DFT results

1. ZnCdGa4O8 (space group C2/m): r2SCAN+D3(BJ) volume per atom 11 Å3/atom
2. Rb2Li2CaZnSe4 (space group No. 21): r2SCAN+D3(BJ)-ATM static relative permittivity 9
3. ZrTi2CuO (space group No. 140): r²SCAN bulk resistivity at room temperature 91 μΩ cm
4. Cu2Al2STe3 (space group No. 5): PBEsol conduction-band effective mass 0.16 m_0
5. Pb4SeS2Te (space group No. 65): HSE06 average distance from S to its 6 nearest neighbors 3.087 Å
6. Ir2AsPO8 (space group Imm2): WC DOS within ~0.4 eV of EF 0.258 states/eV per atom, highest spin moment of any atom 0.000 μB
7. HfIrCu (space group No. 63): r2SCAN+rVV10 volume per atom 16 Å3/atom
8. Si7C5 (space group No. 157): PBEsol hole effective mass (harmonic mean over directions) 0.587 m_0, GH 143.1 GPa, Young's modulus E in the Hill approximation 341.2 GPa, highest Gamma-point phonon wavenumber of the calculated cell 800.5 cm^-1, enthalpy of mixing ΔH_mix with respect to pure P63/mmc silicon and P63/mmc carbon -48.35 meV/atom, isotropic Poisson ratio (VRH) 0.192
9. AlB2-type MgB2 (space group P6/mmm), +4.5% shear strain between [1-100] and [11-20]: WC lowest zone-centre optic mode frequency (negative when imaginary) 332.9 cm^-1
10. In2ZnHfN4 (space group No. 6): SCAN+rVV10 hole effective mass (harmonic mean over directions) 0.415 m_0
11. magnesium germanium phosphide (MgGeP2) (space group No. 115), uniaxially strained by -1% along [100]: r²SCAN (remark: without LO-TO splitting) ω_max(Γ) 395 cm^-1
12. BaMgBO3F (space group No. 174): PBEsol computed energy band gap 4.2 eV
13. Na2LaSbTe4 (space group No. 10): r²SCAN (remark: doubtful) conduction-band effective mass 0.25 m_0
14. CsLi2Sb (space group No. 38): SevenNet-0 (machine-learned potential) (remark: without LO-TO splitting) ω_max(Γ) 438 cm^-1
15. LaLuPS (space group No. 160): PBEsol C13 68.34 GPa, C33 138.2 GPa, C44 78.01 GPa, free-carrier plasma energy averaged over all directions 4.797 eV, basal-plane Drude plasma energy ħω_p 4.699 eV, Drude plasma energy ħω_p along the c axis 4.987 eV
16. FeSi-type ruthenium monosilicide (space group No. 198), uniaxially strained by -1% along [110]: r²SCAN volume per atom 13 Å3/atom